When Pt2NiGa (space group P4/mmm, tetragonal) is calculated with HSE06 hybrid DFT (remark: doubtful: the run may have ended in a false, metastable or unconverged electronic or spin state), the magnetic moment is 0.31 μB/atom.

We ran DFT-LDA on AgInC4N4 (space group P-43m, cubic) (pressurized to 3 GPa) and found that its total (electronic + ionic) dielectric constant is 3.2.